CdHg3ZnTe5 [R3m] was studied in DFT (r2SCAN), where its ΔEf equals -0.3 eV atom⁻¹.

Ba3CaAg4Se2Te2F4 [I4mm] was studied in PBEsol+D3(BJ) (remark: doubtful: it includes the strain energy of another functional's geometry), where its ΔEf equals -2.1 eV atom⁻¹.

TaW2Sn [Ama2] was studied in DFT (r2SCAN), where its ΔEf equals 0.2 eV atom⁻¹.

Within PET-OMAD-S (machine-learned potential), GeBi2Se2Te2 [R-3m] (remark: doubtful: it relaxed to a cell whose proportions differ from the given one's by over 8%) is found to have a ΔEf of -0.1 eV atom⁻¹.